{"formula": "the reaction O3* → O2* + O* on Rh(211) precovered with 7.5 O per nm²", "case": "1.07 nm² cell", "xc": "r2SCAN+rVV10//rev-vdW-DF2", "remark": "the same calculation in rev-vdW-DF2 missed its lab check on clean surfaces' barriers; a stray imaginary mode, so a lower structure may lie near; an adsorbed state may be short-lived; it may split as it lands; the layer rearranges into a higher form than its reference, and a lower one may exist; no saddle, as the path falls straight to the products; the slab's lower magnetic state isn't used; the top lies below the separated reactants or products", "E_a along the proposed path (from the adsorbed reactant) [eV]": -0.05}
{"formula": "α-cristobalite SiO2(101) slab with single (Q3) silanols at a coverage of 4.9 nm⁻²", "case": "O atom (in Cl3HMoO2; bonded to O and Mo) of the adsorbed product of the step O-MoCl4* + H2O2 → O-MoCl3(OOH)* + HCl (earlier: MoCl5 binds at O-H and loses Cl as HCl), θ = 0.61 nm⁻²", "xc": "r2SCAN on r2SCAN+rVV10 geometries", "remark": "the product may have lower forms", "ground-state QTAIM charge of O [e]": -0.42}
{"formula": "alpha-GaN", "case": "Mn-on-Ga substitution adjacent to a Si-on-Ga substitution, q = +1, S = 2, approx. Cs point group", "xc": "PBEsol on HSE06 geometries", "spin population summed over all Ga atoms [electrons]": 0.14, "spin population summed over all Mn atoms [electrons]": 3.57, "spin population summed over all N atoms [electrons]": 0.28, "spin population summed over all Si atoms [electrons]": 0.01}
{"formula": "a-Si:H with 10 at.% H (H12Si108 model)", "case": "reaction Si-Si + HCl → Si-Cl + H-Si of one molecule with one Si-Si bond, d(Si–Si) = 2.29 Å for a single typical bond, attacked Si: 1 H, 3 Si, leaving Si: 4 Si at 103/113/123° to the bond", "xc": "r2SCAN+rVV10", "remark": "a learned potential made the glass; other bonds change too; some cells of the glass have a lower form; the attacked bond doesn't fully break", "zero-point contribution to the energy of reaction (referenced to the isolated molecule and pristine glass) [eV]": 0.04}
{"formula": "AlGa3P4", "sg": "P-43m, cubic", "case": "Pd-on-Al substitution, ordered phase of the alloy, optimal growth conditions for incorporation, chemical potentials of -0.74 eV (Pd) and -1.12 eV (Al) relative to their elemental references", "xc": "r2SCAN with HSE06 band edges", "remark": "not checked against measurements", "defect formation energy at the valence band maximum (q = +2) [eV]": 1.73, "defect formation energy at the valence band maximum (q = +1) [eV]": 1.75, "defect formation energy at the valence band maximum (q = 0) [eV]": 2.28, "defect formation energy at the valence band maximum (q = -1) [eV]": 3.23, "defect formation energy at the valence band maximum (q = -2) [eV]": 4.90, "defect formation energy at the valence band maximum (q = -3) [eV]": 7.01}
{"formula": "InMe3 adsorbed on Ge(111), with one Cl on each top Ge atom", "case": "0.80 intact molecules per nm²", "xc": "r2SCAN+rVV10", "distortion energy of the surface on adsorption [eV]": 0.00, "ΔE_def of the adsorbate [eV]": 0.01, "adsorbate-slab interaction energy, excluding deformation energies [eV]": -0.46, "nonlocal dispersion component of E_ads [eV]": -0.27}
{"formula": "V_O close to the interface of SiO2 with unstrained Si0.25Ge0.75(001)", "case": "within a-SiO2, 3.1 Å beyond interface 1, first shell of 2 Si", "xc": "r²SCAN", "remark": "one site in one model; one charge is only metastable; not converged with the cell's size; the same calculation in HSE06 missed its lab check", "thermodynamic charge transition level ε(+2/+1) referenced to the Si0.25Ge0.75 valence band maximum [eV]": -0.99, "thermodynamic charge transition level ε(+2/0) referenced to the Si0.25Ge0.75 valence band maximum [eV]": -1.89, "thermodynamic charge transition level ε(+1/0) referenced to the Si0.25Ge0.75 valence band maximum [eV]": -2.78}
{"formula": "gas-phase ligand exchange NbH3Cp2 + SiH2Cl2 → NbH2Cp2Cl + SiH3Cl", "xc": "r2SCAN-D4//ωB97X-D3(BJ)", "remark": "not checked against measurements; part of the path wasn't followed, so the barrier may be higher", "singlet TS enthalpy relative to isolated reactants (T = 298 K) [kJ mol⁻¹]": 90.8}
{"formula": "heavily Se-doped 4H-SiC (P6_3mc) with 6.25% substitution on the C sublattice (3.0×10²¹ cm⁻³)", "case": "neutral dopant in a periodic supercell, hexagonal site with 4 Si neighbors, undoped r2SCAN lattice parameters, 3m site symmetry, without SOC", "xc": "TASK on r2SCAN geometries", "remark": "not checked against measurements; the structure may be peculiar to so small a cell; another form is close in energy, and other methods may prefer it", "ΔE on doping of the lowest split VBM level [eV]": -0.490, "spectral weight w of the lowest-lying state split from the VB edge [%]": 26, "energy shift upon doping of the second-lowest component of the split valence band maximum [eV]": 0.179, "spectral weight in the next-to-lowest level arising from valence band edge splitting [%]": 70}
{"formula": "(111) SrF2", "case": "reaction Sr* + 2 F* + HBr(g) → Sr vacancy + SrFBr(g) + HF(g) at a top Sr atom (originally bonded to 7 F), simulation cell with a 1.29 nm² cross-section parallel to the surface", "xc": "RPBE//r2SCAN+rVV10", "remark": "r2SCAN+rVV10 missed its lab check on which materials etch", "energy change of the overall reaction per etched atom [eV]": 4.68}
{"formula": "monoclinic O2Zr", "case": "Hf-on-Zr substitution adjacent to a N-on-O substitution, charge +2, spin 1/2, on the O site with 3 Zr at a mean 2.09 Å, about C1 symmetry, nucleus: Zr with 7 O at 2.03 to 2.29 Å, 3.12 Å from the atom with the most spin", "xc": "DD-PBE0 on HSE06 geometries", "remark": "the isotropic part lacks core polarization", "b(⁹¹Zr) (axial hf coupling, A∥ = a + 2b) [MHz]": -3.03}
{"formula": "isolated system of one neutral iron atom and one neutral xenon atom", "case": "lowest state found, impact parameter b = 0, vs. E_cm", "xc": "scalar-relativistic CCSD(T)", "remark": "not checked against measurements", "r_min at 10 eV [Å]": 1.717, "r_min at 30 eV [Å]": 1.420, "r_min at 300 eV [Å]": 0.873, "r_min at 1000 eV [Å]": 0.624}
{"formula": "CNb", "sg": "Fm-3m, cubic", "case": "Ni impurity, chemical potentials bounded by the elemental phases or spontaneous vacancy formation, competing compounds not considered", "xc": "r²SCAN", "remark": "this method missed its lab check; this route is in doubt", "equilibrium E_a for Nb-vacancy-assisted diffusion from the ground-state site, Nb-rich [eV]": 7.36, "Q (V_C mechanism, equilibrium, Nb-rich, from the most stable site) [eV]": 2.58, "Q (V_Nb mechanism, equilibrium, C-rich, from the most stable site) [eV]": 7.17, "equilibrium E_a for C-vacancy-assisted diffusion from the ground-state site, C-rich [eV]": 2.64}
{"formula": "HF2⁻-induced splitting of Ga(NH2)2(NH3)-NHGa(NH2)2(NH3) (GaN model cluster) at its Ga–N bond under aqueous conditions", "case": "1 M etchant, 3 more waters treated explicitly, bond from the metal to the incoming group forms first", "xc": "PBE0-D3(BJ)/SMD//B3LYP-D4", "remark": "this method missed its lab check; the change with temperature is unreliable; the metal has fewer neighbors than in many solids, so may react far more easily than its film; the metal may hold too few waters; ωB97M-V's barriers on metals are below measured ones; forms with a further bridge, which can be much lower, were left out", "log10(k_Eyring/s⁻¹) per bond at 80 °C with 1 mol/L etchant": 5.1}
{"formula": "amorphous oxide with a metal composition of In:Ga:Zn = 1:3:2", "case": "Ga atom (bonded to 4 O; 3.67 Å from the defect) at an O vacancy holding one H (charge +1; as H on metal; the missing O was bonded to 2 Ga and 1 Zn; nearest metals Ga at 1.8 Å, Ga at 1.9 Å, Zn at 2.2 Å, Ga at 2.9 Å and Zn at 3.4 Å)", "xc": "r²SCAN", "remark": "such values missed their lab check; a learned potential made the glass", "⁷¹Ga NMR quadrupolar coupling parameter C_Q [MHz]": 10.6, "quadrupole asymmetry parameter η": 0.14}
{"formula": "the gas-phase silylation MoCp2Cl2 + SiH4 → Mo(SiH3)Cp2Cl + HCl", "xc": "r2SCAN-D4//ωB97X-D3(BJ)", "remark": "not checked against measurements", "enthalpy of reaction at 298 K [kJ mol⁻¹]": 21.7}
{"formula": "vapor-phase conversion of CoCl2 and AlH(CH3)2 into CoHCl and Al(CH3)2Cl by exchange of ligands", "xc": "collision-limit rate theory on PW6B95-D3(BJ)//ωB97X-D3(BJ)", "remark": "not checked against measurements; no saddle was found, and the real rate may be far lower; one step's saddle wasn't found in DFT; the pair may be trapped as a complex", "log10 rate constant (upper bound, cm3 molecule-1 s-1, 100 °C, high-P limit)": -9.5, "log10 rate constant (upper bound, cm3 molecule-1 s-1, 200 °C, high-P limit)": -9.4, "log10 rate constant (upper bound, cm3 molecule-1 s-1, 300 °C, high-P limit)": -9.4, "log10 rate constant (upper bound, cm3 molecule-1 s-1, 400 °C, high-P limit)": -9.3}
{"formula": "diamond cubic Si", "sg": "Fd-3m, cubic", "case": "substitutional Zn adjacent to interstitial Co, ground-state configuration in each charge state", "xc": "HSE", "remark": "the spin is unsure; a charge isn't stable at this strain", "(+1/0) transition level above the valence band maximum under -2% biaxial (001) in-plane strain, for the lowest-energy orientation [eV]": -0.046, "(+1/0) transition level above the valence band maximum under +2% biaxial (001) in-plane strain, for the lowest-energy orientation [eV]": -0.106, "(+1/0) charge transition level above the VBM at -1% strain under uniaxial stress along [110], most favorable defect orientation [eV]": -0.011}
{"formula": "antiferrodistortive O3SrTi", "case": "vanadium-on-Ti substitution, charge 0, spin 1/2, about C1 symmetry, nucleus: O with 2 Ti at 1.90 to 2.00 Å and 2 Sr at 2.69 to 2.72 Å, 4.29 Å from the atom with the most spin, mean of 2 alike", "xc": "r2SCAN on HSE06 geometries", "remark": "some of the distortion may be the host's own", "C_Q(¹⁷O) [MHz]": -0.94, "∫(ρ↑ − ρ↓) dV over the atom's Voronoi cell [electrons]": 0.003}
{"formula": "o-HfO2", "sg": "Pca21, orthorhombic", "case": "Sr-on-Hf substitution adjacent to a Ta-on-Hf substitution, charge 0, spin 1/2, about C1 symmetry, nucleus: Hf with 7 O at 2.03 to 2.27 Å, 4.0 Å from the atom with the most spin", "xc": "PBEsol on HSE06 geometries", "remark": "this charge is never the stable one; the electron may be partly the host's own; the isotropic part lacks core polarization", "¹⁷⁷Hf Fermi contact hyperfine interaction [MHz]": 10.5, "¹⁷⁷Hf anisotropic hyperfine parameter b (A∥ = a + 2b) [MHz]": 5.29}
{"formula": "nitrogen-containing SiO2 on the ±(0001) surfaces of 4H-SiC", "case": "Si atom (bonded to 3 O at 1.64 to 1.65 Å and 1 Si at 2.48 Å; 1.4 Å from the defect's centre; 5.4 Å into the amorphous SiO2 from the interface at the C face (000-1) of 4H-SiC) at an O vacancy (charge 0; 4.3 Å into the amorphous SiO2 from the interface at the C face (000-1) of 4H-SiC) in a stack", "xc": "r2SCAN ΔSCF on HSE06 geometries", "remark": "atoms' shifts narrowly missed their lab check; one small model of the interface; the frozen core made Si's shifts 12% too large in test molecules; includes this model's interface dipole", "E_B(Si 2p) − ⟨E_B⟩(Si 2p inside defect-free 4H-SiC) [eV]": 2.08}
{"formula": "gaseous VCl3(NHMe)", "case": "name: trichloro(methylamido)vanadium", "xc": "G0W0@ωB97X-D3(BJ)//ωB97X-D3(BJ)", "remark": "not checked against measurements", "electron binding energy of occupied level 1, numbered downward from the highest with degenerate levels taken together [eV]": 9.4, "electron binding energy of occupied level 2, numbered downward from the highest with degenerate levels taken together [eV]": 10.3, "electron binding energy of occupied level 3, numbered downward from the highest with degenerate levels taken together [eV]": 10.5, "electron binding energy of occupied level 4, numbered downward from the highest with degenerate levels taken together [eV]": 11.3, "electron binding energy of occupied level 5, numbered downward from the highest with degenerate levels taken together [eV]": 11.8, "electron binding energy of occupied level 6, numbered downward from the highest with degenerate levels taken together [eV]": 12.1}
{"formula": "rutile TiO2", "sg": "P42/mnm", "case": "Tc on Ti's site, charge -1, spin 1, about D2h symmetry, nucleus: O with 3 Ti at 1.93 to 1.99 Å, 5.39 Å from the atom with the most spin, mean of 4 alike", "xc": "HSE", "oxygen-17 hyperfine interaction tensor eigenvalue closest to zero [MHz]": -0.06, "¹⁷O HFC principal value A_ii (second largest in magnitude) [MHz]": -0.11, "oxygen-17 hyperfine interaction tensor eigenvalue farthest from zero [MHz]": -0.59, "core-polarization contribution to the ¹⁷O isotropic hyperfine coupling constant [MHz]": 0.10}
{"formula": "gas-phase dissociative ionization e⁻ + Pt(CO)3(NMe3) → Pt(CO)2(NMe3) + CO⁺ + 2 e⁻", "xc": "r2SCAN-D4//ωB97X-D3(BJ)", "remark": "not checked against measurements", "thermochemical threshold at 0 K [eV]": 14.80}
{"formula": "TiN(111) (1 ML NH on the next-layer N sites)", "case": "band of the N-H stretch of NH bonded to three Ti (12 modes per cell), cell covering 0.9 square nanometres", "xc": "rev-vdW-DF2", "remark": "not checked against measurements; an idealized termination", "IR intensity per cell from the dynamic dipole normal to the surface [km/mol]": 0.2}
{"formula": "thermal ALD of NiAl on Al-terminated NiAl(100) from Ni(CH2CHCH2)Cp, then Al(CH3)2Cl, then H2", "case": "doses: 10 Pa for 2 s then 100 Pa for 10 s then 100 Pa for 10 s, with 5 s purges", "xc": "a mean-field microkinetic model on rev-vdW-DF2 (worse than guessing on published processes)", "remark": "this model missed its lab check; growth from the precursor alone may be false; the precursor already loosens a ligand as it lands; the model has no sink for the precursor's carbon, so any that stays limits growth; saturation is unsure, as dense layers rebuild the surface; growth, off the film's composition, with solid C favoured; the co-reactant alone keeps depositing its own metal", "net growth per cycle of aluminum at a deposition temperature of 400 °C [atoms/nm²]": 8.2, "net growth per cycle of nickel at a deposition temperature of 400 °C [atoms/nm²]": 2.0}
{"formula": "2H-AlN", "case": "Ga-on-Al substitution adjacent to an Y-on-Al substitution, charge +1, spin 1/2, about C1 symmetry, nucleus: Ga with 4 N at 1.90 to 1.97 Å, part of the defect, 1.97 Å from the atom with the most spin", "xc": "DD-PBE0 on HSE06 geometries", "C_Q(⁶⁹Ga) [MHz]": 27.0, "∫(ρ↑ − ρ↓) dV over the atom's Voronoi cell [electrons]": -0.007}
{"formula": "F-terminated α-Al2O3(0001) (10.2 F/nm²)", "case": "top Al atom (originally bonded to 3 F and 3 O) carrying 3 NH2 (the surface has 3 F fewer), for a reconstructed variant of the surface, lateral cell area 1.37 nm²", "xc": "r2SCAN+rVV10", "remark": "the surface has many rebuilt forms, and lower ones may exist", "atoms-in-molecules (AIM) Bader charge of Al [e]": 2.56, "sum of the Bader charges of the ligands [e]": -2.42, "outward relaxation of the Al atom [Å]": 0.15, "shortest surface bond of the Al atom [Å]": 1.94, "remaining back-bond count of the Al atom to the surface": 3}
{"formula": "atomic N adsorbed on zinc-blende ZnS(110), with one H2S for each top Zn, a third of them split into SH and H", "case": "coverage 0.82 per nm², reacted: NSH2 (with H2S from the surface, on Zn)", "xc": "HSE06-D3//r2SCAN+rVV10", "remark": "not checked against measurements; the surface is metastable, as it has a lower form; other products may be lower", "energy of reactive adsorption from the gas phase, negative for exothermic adsorption [eV]": -3.39}
{"formula": "N(Si)2 dangling-bond defect near the interfaces of Si3N4 with the polar faces of Al0.25Ga0.75N", "case": "Si3N4/Al0.25Ga0.75N interface #2 (N-polar, (000-1)), 1.8 Å on the amorphous Si3N4 side", "xc": "HSE", "remark": "one site in one model; this method missed its lab check", "thermodynamic charge transition level ε(0/-1) referenced to the Al0.25Ga0.75N valence band maximum [eV]": 1.63}
{"formula": "Mo vacancy near the interface of a-HfO2 on single-layer MoS2", "case": "distance 3.1 Å from interface 2 into the MoS2 monolayer, site bonded to 6 S atoms", "xc": "HSE06+D3(BJ)", "remark": "one site in one model; a metastable level; the carrier is trapped on other atoms nearby; this method missed its lab check", "ε(0/-1) − E_VBM (monolayer MoS2) [eV]": 0.90, "(0/-1) defect level below E_C of 1L MoS2 [eV]": 1.22, "(0/-1) charge transition level above the VBM of amorphous HfO2 [eV]": 1.82, "E_C − E_t (0/-1, a-HfO2) [eV]": 3.74}
{"formula": "(Ga, La)-codoped w-AlN with Ga on 12.5% and La on 12.5% of cation sites", "case": "zero pressure, single Al36Ga6La6N48 SQS realization, uniform (no nucleation or domain walls) switching through the layered hexagonal structure", "xc": "HSE06 on r2SCAN+rVV10 geometries", "remark": "not checked against measurements", "activation barrier for ferroelectric switching [meV per formula unit]": 303.7}